Calculated properties

Compound; Symmetry; Case; Functional; Theoretical bandgap [eV]
HfGa2-type TiAl2; -; -2.4% biaxial strain in the (100) plane; TASK; 0.00
V2CrSi6; C222; -; DFT (LDA); 0.00
C20H16Br2; P-1; at 6 GPa; rev-vdW-DF2; 2.70
ZnHfO3; R-3; -; DFT (r2SCAN); 4.67